Calculated properties

NbMo (Fd-3m, #227) by PBEsol -> bulk modulus 234 GPa
Mg3SnSe4 (I-42m), (100) surface, 12.3 Å film by r²SCAN+D3(BJ) -> valence band maximum below the vacuum level 5.69 eV